{"compound": "NiAs-type PtBi", "system": "(11-20) facet, 6.5 Å thick film", "method": "DFT-LDA", "specific surface energy [J/m²]": 0.94}
{"compound": "Ge3 Mg1 O4", "space_group": "Amm2, no. 38", "method": "DFT-LDA", "effective mass of electrons [m0]": 0.38}
{"compound": "As1 Ga2 P1", "space_group": "P-4m2, no. 115", "system": "(100) facet, 17.7 Å thick film", "method": "DFT (PBEsol)", "average distance from each atom to its closest neighbor [Å]": 2.381, "film thickness t from the outermost nuclear positions [Å]": 16.32, "minimum distance between any two atoms [Å]": 2.325}
{"compound": "As3 B2 Ga1", "space_group": "Imm2, no. 44", "system": "substitutional C impurity at the B site (CB), C doping level: 10%", "method": "r2SCAN meta-GGA", "unit-cell edge length a [Å]": 3.575, "b-axis lattice constant [Å]": 10.73, "c-axis length [Å]": 5.103, "mean distance between the dopant and its 4 nearest neighbours [Å]": 2.106, "ΔV/V (per-atom volumes) [%]": -0.319}
{"compound": "C1 N1 Ti2", "space_group": "P4/mmm, no. 123", "system": "neutral Ti-site vacancy (VTi) (next to 4 C and 2 N), 32-atom supercell, referenced to the pure elements", "method": "DFT-LDA", "remark": "doubtful: it includes the strain energy of another functional's geometry", "energy of formation [eV]": 7.16}
{"compound": "Sn3SSe5", "space_group": "R3", "method": "PBE+D3(BJ)", "cell volume per atom [Å³/atom]": 25.0}
{"compound": "C16 Al2Cu", "system": "(100) facet, 11.9 Å thick film", "method": "DFT-LDA", "specific surface energy [J/m²]": 1.62}
{"compound": "Hf3 S10 Zr2", "space_group": "C2/m, no. 12", "method": "PBE+D3(BJ)", "remark": "doubtful", "effective mass of electrons [m0]": 0.60}